First-principles data

MoBr₄ + H₂ → MoH₂Br₄ (gas phase, oxidative addition) | transition-state theory with Eckart tunneling on PBE0-D3(BJ)//ωB97X-D3(BJ) (remark: the same calculation in ωB97M-V missed its lab check on rates; part of the path wasn't followed, so the barrier may be higher; needs a change of spin, so may be far slower; may be far slower at low pressure; a path in another spin may be far faster) | singlet-channel log₁₀[k_∞(100 °C)/(cm³ molecule⁻¹ s⁻¹)] -35.9 | singlet-channel log₁₀[k_∞(200 °C)/(cm³ molecule⁻¹ s⁻¹)] -30.8 | singlet-channel log₁₀[k_∞(300 °C)/(cm³ molecule⁻¹ s⁻¹)] -27.5 | singlet-channel log₁₀[k_∞(400 °C)/(cm³ molecule⁻¹ s⁻¹)] -25.1
gas-phase protolysis Si(CH3)3(N(CH3)2) + N2H4 → Si(CH3)3(NHNH2) + HN(CH3)2 | transition-state theory with Eckart tunneling on r2SCAN-D4//ωB97X-D3(BJ) (remark: the same calculation in ωB97M-V missed its lab check on rates) | log10 k at 100 °C (high-pressure limit, k in cm³ molecule⁻¹ s⁻¹) -31.4 | log10 k at 200 °C (high-pressure limit, k in cm³ molecule⁻¹ s⁻¹) -28.1 | log10 k at 300 °C (high-pressure limit, k in cm³ molecule⁻¹ s⁻¹) -25.8 | log10 k at 400 °C (high-pressure limit, k in cm³ molecule⁻¹ s⁻¹) -24.1
gas-phase abstraction reaction of SiH₃N(CH₃)₂ with CH₃ to give SiH₂N(CH₃)₂ and CH₄ | transition-state theory with Eckart tunneling on r2SCAN-D4//ωB97X-D3(BJ) | log10 k at 100 °C (high-pressure limit, k in cm³ molecule⁻¹ s⁻¹) -14.8 | log10 k at 200 °C (high-pressure limit, k in cm³ molecule⁻¹ s⁻¹) -14.3 | log10 k at 300 °C (high-pressure limit, k in cm³ molecule⁻¹ s⁻¹) -14.0 | log10 k at 400 °C (high-pressure limit, k in cm³ molecule⁻¹ s⁻¹) -13.7
insertion reaction MoO₂Br₂ + SiF₂ → MoO₂(SiBrF₂)Br in the gas phase | transition-state theory with Eckart tunneling on PBE0-D3(BJ)//ωB97X-D3(BJ) (remark: the same calculation in ωB97M-V missed its lab check on rates; a lower saddle may exist; part of the path wasn't followed, so the barrier may be higher; may be far slower at low pressure) | log10 k at 100 °C (high-pressure limit, k in cm³ molecule⁻¹ s⁻¹) -14.3 | log10 k at 200 °C (high-pressure limit, k in cm³ molecule⁻¹ s⁻¹) -14.3 | log10 k at 300 °C (high-pressure limit, k in cm³ molecule⁻¹ s⁻¹) -14.3 | log10 k at 400 °C (high-pressure limit, k in cm³ molecule⁻¹ s⁻¹) -14.3